Computed values

We ran r2SCAN on Ag1 Pd2 Sb1 [Fm-3m, cubic] and found that its Pd 4d projected DOS at the Fermi level (states/eV per Pd atom) is 0.36, its Ag 4d projected DOS at the Fermi level (states/eV per Ag atom) is 0.071, its Sb 5s projected DOS at the Fermi level (states/eV per Sb atom) is 0.26 and its Sb 5p projected DOS at the Fermi level (states/eV per Sb atom) is 0.51. When Ce3 K3 S8 U1 [R-3m, rhombohedral] is calculated with r²SCAN+rVV10, the energy above hull (E_hull) is 31 meV atom⁻¹, the cohesive energy per atom is 5.15 eV/atom, the theoretical density is 3.87 g/cc and the formation energy E_f calculated with spin–orbit coupling (SOC) is -2.061 eV/atom.